Simulation summary

formula, space group, system, theory, remark, substitutional energy [eV]
Cr3Mn3Te8, "R-3m, No. 166", "Mg_{Mn} (6-fold site), sublattice concentration 1/6", r2SCAN, -, -0.63
Hf10Sb4SnV, "C2, No. 5", "W_{Hf} (6-fold site), sublattice concentration 1/20", r2SCAN, -, 1.22
Ni2TeY5, "Fmmm, No. 69", "Br_{Te}, sublattice concentration 1/4", LDA, doubtful: it includes the strain energy of another functional's geometry, 0.58
In3Pd2, "P-3m1, No. 164", "As_{In} (6-fold site), sublattice concentration 1/18", BEEF-vdW, doubtful: it includes the strain energy of another functional's geometry, 0.77
γ-pentaniobium trisilicide, -, "Mn_{Si}, sublattice concentration 1/12", PET-OMat-S (machine-learned potential), -, 1.77
A15 AuV3, -, "Ti_{Au}, sublattice concentration 1/8", MS-PBEl, doubtful: it includes the strain energy of another functional's geometry, 0.24
Ca6NSSn2, "Fm-3m, No. 225", "Sr_{Ca}, sublattice concentration 1/18", BEEF-vdW, doubtful: it includes the strain energy of another functional's geometry, 0.23
Cd5HgS6, "P2, No. 3", "N_{S} (next to 4 Cd), sublattice concentration 1/12", PBEsol, -, 3.61
La2PdAs2, P63/mmc, "Pt substituting for Pd, 1 in 6", r2SCAN, -, -0.18
Au2Nb3, "I4/mmm, No. 139", "Zn_{Au}, sublattice concentration 1/10", r2SCAN, -, 0.20
BaCo2P4, "I4/mmm, No. 139", "Cu_{Co}, sublattice concentration 1/8", WC, doubtful: it includes the strain energy of another functional's geometry, 0.89
Al2Ga3InN6, "P31m, No. 157", "C_{N} (next to 1 Al and 3 Ga), sublattice concentration 1/18", PBEsol+D3, doubtful: it includes the strain energy of another functional's geometry, 4.51
As3Ga4In4Sb5, "Pmm2, No. 25", "Se_{Sb} (site 2 of 5), sublattice concentration 1/10", PET-OMat-S (machine-learned potential), -, -0.49
hexagonal rubidium hexafluorogermanate, "P6_3mc, No. 186", "Ra_{Rb} (site 1 of 2), sublattice concentration 1/8", PBEsol, -, -0.41
CoGa6La, "P4/mmm, No. 123", "In_{Ga} (next to 2 Co and 3 Ga), sublattice concentration 1/24", LDA, doubtful: it includes the strain energy of another functional's geometry, 0.48
GaSe2TeY4, "P2/m, No. 10", "Sn_{Ga}, sublattice concentration 1/4", r2SCAN, -, -0.29